amorphous SiO2 (4.1 OH/nm²), etch step (*O)3Si(OH) + HF(g) + HF(g) → (*O)2SiF(OH) + *OH + HF(g) (HF breaking the Si-O back bond, with a second HF as the proton's relay), at a site where one Si atom starts bonded to O at 1.60, O at 1.63, O at 1.64, O at 1.64 Å, 1.45 nm² cell
functional: r²SCAN+rVV10
remark: one patch of a glass that a learned potential made; one site of one small amorphous model; the surface is metastable, as it has a lower form
Bader charge of the reacting Si atom at the transition state: 3.33 e
Bader charge of the reacting O atom at the transition state: -1.58 e